First-principles data

According to PET-MAD, on structures that it relaxed and DFT didn't, the (1 1 2) CuAu-I ordered In0.5Ga0.5As surface in P-4m2, No. 115 (remark: on (112), O next to Ga, H to As) has a MLIP activation barrier Ea for H2O dissociation from the gas phase at MLIP-optimized geometries of 0.07 eV, a ΔE‡(H2O* dissociation, MLIP//MLIP) of 0.79 eV, a transition-state energy ETS for dissociative adsorption of H2O (ML force field for both relaxation and energies) of 0.07 eV and a H2O dissociation final-state energy EFS (adjacent fragments, ML potential energies and geometries) of -0.43 eV. According to PET-MAD, on structures that it relaxed and DFT didn't, the (100) surface of ScZr6N8 in Fm-3m (remark: on the ScZr2N4 side of (100), with the saddle 1.09 eV below the gas) has a MLIP activation barrier Ea for H2O dissociation from the gas phase at MLIP-optimized geometries of 0.00 eV. At the PET-MAD, on structures that it relaxed and DFT didn't level, the (150) surface of TbCuSi2 in Cmcm (remark: on (150), with the saddle 0.28 eV below the gas) shows a MLIP activation barrier Ea for H2O dissociation from the gas phase at MLIP-optimized geometries of 0.00 eV. According to PET-MAD, on structures that it relaxed and DFT didn't, the (0 0 1) GaSb3Ti2 surface in P-4m2, No. 115 (remark: on (001), nearest to Sb and Ti) has a MLIP activation barrier Ea for H2O dissociation from the gas phase at MLIP-optimized geometries of 0.75 eV, a ΔE‡(H2O* dissociation, MLIP//MLIP) of 1.20 eV, a transition-state energy ETS for dissociative adsorption of H2O (ML force field for both relaxation and energies) of 0.75 eV and a H2O dissociation final-state energy EFS (adjacent fragments, ML potential energies and geometries) of 0.09 eV.